Simulation summary

PBE run on ScCoSi [Pnma] finished: magnetic moment = 0.00 μB per atom